Calculated properties

We ran r2SCAN+rVV10 on Ba-substituted m-phase Hf0.75Zr0.25O2 (P21/c) with a Ba cation fraction of 6.25% and a compensating O-vacancy fraction of 3.12% (fully relaxed, single Hf23Zr7Ba2O62 SQS) and found that its mean Z* of Ba is 2.87 e, its mean Z* of Hf is 5.13 e, its mean Z* of Zr is 5.18 e and its mean Z* of O is -2.58 e.